Calculated properties

compound & system & functional & ionisation energy [eV] \\
\hline
SnZrS$_{4}$ & two-dimensional crystal & WC & 6.52 \\